Simulation summary

Mo (Im-3m), Cd migration by the vacancy mechanism, on Mo's site, paired with a vacancy of Mo by optB86b-vdW on r2SCAN geometries (remark: the same calculation in r2SCAN missed its lab check on differences between solutes) → activation energy for diffusion including vacancy formation, thermal equilibrium vacancies 3.74 eV, activation energy of diffusion at a fixed vacancy concentration 0.84 eV
Mo2C (Pbcn), Mg migration by the vacancy mechanism, on Mo's site, paired with a vacancy of Mo, axes a < c < b, rich limits set by the pure elements or spontaneous vacancies, ignoring other compounds by optB86b-vdW on r2SCAN geometries (remark: the same calculation in r2SCAN missed its lab check; diffusion in real samples may be far faster) → E$_a$ for diffusion, equilibrium c$_v$, Mo-rich 5.37 eV, E$_a$ for diffusion, equilibrium c$_v$, C-rich 5.09 eV
Pd$_2$Si (P$\bar{6}$2m), Ta diffusion by exchange with a vacancy, Pd-substitutional, in a pair with V_Pd, rich limits at Δμ$_i$ = 0 or zero vacancy formation energy, whichever is reached first, without other compounds by optB86b-vdW on r2SCAN geometries (remark: the same calculation in r2SCAN missed its lab check; diffusion in real samples may be far faster) → E$_a$ for diffusion, equilibrium c$_v$, Pd-rich 3.06 eV, E$_a$ for diffusion, equilibrium c$_v$, Si-rich 2.05 eV
Re (P6$_3$/mmc), Hf diffusion by exchange with a vacancy, substitutional on the Re site, paired with V_Re by optB86b-vdW on r2SCAN geometries (remark: the same calculation in r2SCAN missed its lab check on differences between solutes) → activation energy for diffusion including vacancy formation, thermal equilibrium vacancies 4.54 eV, activation energy of diffusion at a fixed vacancy concentration 1.20 eV
CW$_2$ (P$\bar{3}$1m), vanadium diffusion by exchange with a vacancy, W-substitutional, in a pair with V_W, rich limits at Δμ$_i$ = 0 or zero vacancy formation energy, whichever is reached first, without other compounds by RPBE on r2SCAN geometries (remark: the same calculation in r2SCAN missed its lab check; diffusion in real samples may be far faster) → E$_a$ for diffusion, equilibrium c$_v$, W-rich 3.94 eV, E$_a$ for diffusion, equilibrium c$_v$, C-rich 3.89 eV
Al$_3$Sc (Pm$\bar{3}$m), Hf diffusion by exchange with a vacancy, Hf on an Al site next to an Al vacancy, the lowest-energy complex having Hf shifted to Sc's site, μ limits set by elemental references or spontaneous vacancies, other phases excluded by RPBE on r2SCAN geometries (remark: the same calculation in r2SCAN missed its lab check; an upper bound; diffusion in real samples may be far faster) → E$_a$ for diffusion, equilibrium c$_v$, Al-rich 2.30 eV, E$_a$ for diffusion, equilibrium c$_v$, Sc-rich 1.72 eV
NiSi2 (Fm-3m), W migration by the vacancy mechanism, on Ni's site, paired with a vacancy of Ni, rich limits set by the pure elements or spontaneous vacancies, ignoring other compounds by PBEsol on r2SCAN geometries (remark: the same calculation in r2SCAN missed its lab check; diffusion in real samples may be far faster) → E$_a$ for diffusion, equilibrium c$_v$, Ni-rich 5.58 eV, E$_a$ for diffusion, equilibrium c$_v$, Si-rich 4.23 eV
Ru (P6$_3$/mmc), Rh diffusion by exchange with a vacancy, substitutional on the Ru site, paired with V_Ru by PBEsol on r2SCAN geometries (remark: the same calculation in r2SCAN missed its lab check on differences between solutes) → activation energy for diffusion including vacancy formation, thermal equilibrium vacancies 5.34 eV, activation energy of diffusion at a fixed vacancy concentration 2.30 eV